Computed values

| compound | case | theory | remark | result |
|---|---|---|---|---|
| InGaZnO4 with an amorphous structure | O atom (bonded to 4 Zn; 2.83 Å from the defect) at interstitial H (charge -1; as H on metal; nearest metals Zn at 1.7 Å, Zn at 1.7 Å, Zn at 2.6 Å, Zn at 2.8 Å and Zn at 3.3 Å) | DFT-r2SCAN | such values missed their lab check; a learned potential made the glass; usually not the lowest form at this charge; includes a lasting rearrangement of the glass | electric quadrupole coupling constant C_Q of the O-17 nucleus 2.89 MHz; quadrupole asymmetry parameter η 0.56 |
| amorphous 10:1:1 indium-gallium-zinc oxide | O atom (bonded to 3 In and 1 Ga at 1.87 to 2.43 Å), pristine structure from quench run 2 | LAK on r2SCAN geometries | such values missed their lab check; a learned potential made the glass | electric quadrupole coupling constant C_Q of the O-17 nucleus 3.71 MHz |
| non-crystalline In-Ga oxide of metal composition In:Ga = 1:1 | O atom (bonded to 2 In and 1 Ga; 3.49 Å from the defect) at an O vacancy holding two H (charge +2; as one H on metal and a hydroxyl; the missing O was bonded to 1 In and 2 Ga; nearest metals In at 2.0 Å, Ga at 2.2 Å, Ga at 2.2 Å, Ga at 3.2 Å and In at 3.3 Å) | LAK on r2SCAN geometries | such values missed their lab check; a learned potential made the glass; the structure isn't a minimum in HSE06 | electric quadrupole coupling constant C_Q of the O-17 nucleus 4.85 MHz |
| amorphous 1:1:4 indium-gallium-zinc oxide | O atom (bonded to 1 In and 3 Zn; 3.59 Å from the defect) at an O vacancy (charge +2; the missing O was bonded to 1 In and 3 Zn; nearest metals In at 2.0 Å, Zn at 2.4 Å, Zn at 2.4 Å, Zn at 2.5 Å and Zn at 3.1 Å) | DFT-r2SCAN | such values missed their lab check; a learned potential made the glass; the sign means little, as η is near 1 | electric quadrupole coupling constant C_Q of the O-17 nucleus 2.32 MHz; quadrupole asymmetry parameter η 0.99 |
| amorphous 2:1:2 indium-gallium-zinc oxide | O atom (bonded to 1 In, 1 Ga and 2 Zn; 3.71 Å from the defect) at an O vacancy holding two H (charge +2; as one H on metal and a hydroxyl; the missing O was bonded to 2 In and 2 Zn; nearest metals In at 2.2 Å, In at 2.6 Å, Zn at 2.7 Å, Zn at 3.0 Å and In at 3.8 Å) | DFT-r2SCAN | such values missed their lab check; a learned potential made the glass; the structure isn't a minimum in HSE06 | electric quadrupole coupling constant C_Q of the O-17 nucleus -3.61 MHz; quadrupole asymmetry parameter η 0.60 |
| non-crystalline In-Ga oxide of metal composition In:Ga = 3:1 | O atom (bonded to 1 In and 2 Ga; 3.00 Å from the defect) at an O vacancy (charge +2; the missing O was bonded to 3 In and 1 Ga; nearest metals Ga at 1.9 Å, In at 2.3 Å, In at 2.5 Å, In at 2.5 Å and In at 3.4 Å) | DFT-r2SCAN | such values missed their lab check; a learned potential made the glass; includes a lasting rearrangement of the glass | electric quadrupole coupling constant C_Q of the O-17 nucleus 6.03 MHz; quadrupole asymmetry parameter η 0.20 |
| non-crystalline In-Zn oxide of metal composition In:Zn = 1:1 | O atom (neighbours Zn at 2.05 Å (which has 4 O), In at 2.13 Å (5 O), In at 2.13 Å (5 O), In at 2.14 Å (6 O); 2.67 Å from the defect) at an O vacancy (charge 0; the missing O was bonded to 3 In and 1 Zn; nearest metals Zn at 1.9 Å, In at 2.1 Å, In at 2.2 Å, In at 2.7 Å and Zn at 3.3 Å) | HSE06 on r2SCAN geometries | such values missed their lab check; a learned potential made the glass; the structure isn't a minimum in HSE06; it may ionize in a larger cell | electric quadrupole coupling constant C_Q of the O-17 nucleus -3.61 MHz; quadrupole asymmetry parameter η 0.63 |
| amorphous In-Ga-Zn oxide (In:Ga:Zn = 4:2:3) | O atom (bonded to 3 In and 1 Ga; 3.04 Å from the defect) at interstitial H (charge -1; as a hydroxyl; nearest metals In at 2.3 Å, In at 2.5 Å, Zn at 2.5 Å, In at 2.6 Å and In at 2.8 Å) | HSE06 on r2SCAN geometries | such values missed their lab check; a learned potential made the glass; metals trap two of the electrons, and in HSE06 such forms are almost never as stable as charge +1 | electric quadrupole coupling constant C_Q of the O-17 nucleus -1.87 MHz |
| amorphous 1:2:1 indium-gallium-zinc oxide | O atom (bonded to 2 In, 1 Ga and 1 Zn; 3.10 Å from the defect) at an O vacancy holding two H (charge 0; as two H on metals; the missing O was bonded to 3 In; nearest metals In at 2.1 Å, In at 2.1 Å, In at 2.1 Å, Ga at 3.2 Å and Zn at 3.7 Å) | LAK on r2SCAN geometries | such values missed their lab check; a learned potential made the glass | electric quadrupole coupling constant C_Q of the O-17 nucleus 1.89 MHz |
| non-crystalline In-Zn oxide of metal composition In:Zn = 1:3 | O atom (bonded to 2 In and 2 Zn at 1.93 to 2.22 Å), pristine structure from quench run 3 | DFT-r2SCAN | such values missed their lab check; a learned potential made the glass; the sign means little, as η is near 1 | electric quadrupole coupling constant C_Q of the O-17 nucleus 2.48 MHz; quadrupole asymmetry parameter η 0.92 |
| amorphous In-Ga-Zn oxide (In:Ga:Zn = 1:1:2) | O atom (bonded to 2 In and 1 Ga at 1.82 to 2.15 Å), defect-free, quenched sample 1 | HSE06 on r2SCAN geometries | such values missed their lab check; a learned potential made the glass | electric quadrupole coupling constant C_Q of the O-17 nucleus 5.35 MHz |
| non-crystalline In-Ga oxide of metal composition In:Ga = 1:5 | O atom (bonded to 1 In and 2 Ga; 3.80 Å from the defect) at an O vacancy holding one H (charge -1; as H on metal; the missing O was bonded to 1 In and 3 Ga; nearest metals Ga at 1.5 Å, Ga at 2.1 Å, Ga at 2.1 Å, In at 2.3 Å and In at 3.5 Å) | DFT-r2SCAN | such values missed their lab check; a learned potential made the glass; metals trap two of the electrons, and in HSE06 such forms are almost never as stable as charge +1 | electric quadrupole coupling constant C_Q of the O-17 nucleus 5.82 MHz; quadrupole asymmetry parameter η 0.11 |
| amorphous 3:2:1 indium-gallium-zinc oxide | O atom (bonded to 3 In and 1 Ga; 2.97 Å from the defect) at an O vacancy holding one H (charge +1; as H on metal; the missing O was bonded to 2 In and 2 Ga; nearest metals In at 2.0 Å, Ga at 2.3 Å, In at 2.3 Å, Ga at 2.4 Å and In at 2.9 Å) | HSE06 on r2SCAN geometries | such values missed their lab check; a learned potential made the glass | electric quadrupole coupling constant C_Q of the O-17 nucleus 2.10 MHz |
| amorphous 1:3:6 indium-gallium-zinc oxide | O atom (bonded to 1 In, 1 Ga and 2 Zn at 1.85 to 2.12 Å), pristine structure from quench run 2 | DFT-r2SCAN | such values missed their lab check; a learned potential made the glass | electric quadrupole coupling constant C_Q of the O-17 nucleus 2.24 MHz; quadrupole asymmetry parameter η 0.84 |
| amorphous 5:1:3 indium-gallium-zinc oxide | O atom (bonded to 4 In at 2.15 to 2.30 Å), pristine structure from quench run 1 | LAK on r2SCAN geometries | such values missed their lab check; a learned potential made the glass | electric quadrupole coupling constant C_Q of the O-17 nucleus 2.49 MHz |
| amorphous 2:1:1 indium-gallium-zinc oxide | O atom (bonded to 2 In and 1 Ga; 3.24 Å from the defect) at an O vacancy (charge 0; the missing O was bonded to 2 In and 1 Ga; nearest metals In at 1.6 Å, In at 1.8 Å, In at 2.7 Å, Ga at 2.8 Å and Ga at 3.4 Å) | DFT-r2SCAN | such values missed their lab check; a learned potential made the glass | electric quadrupole coupling constant C_Q of the O-17 nucleus 5.65 MHz; quadrupole asymmetry parameter η 0.37 |